DFT results

At the r²SCAN ΔSCF on r²SCAN+rVV10 geometries level, a surface Zn atom (bonded to 3 O, and to O of the adsorbate; 1.4 Å below the adsorbate-free surface's top heavy atom) beside the adsorbed product of the step O-H* + MoO2Cl2 → O-MoO2Cl* + HCl on hydroxylated wurtzite ZnO(0001), with 5.6 bridging OH per nm² (coverage 0.92 per nm²) (remark: its lab check passed, but had no case like this; the slab has an unscreened polarization field; the product may have lower forms) shows a ΔBE_final(Zn 2p3/2) vs. substrate peak of 0.02 eV.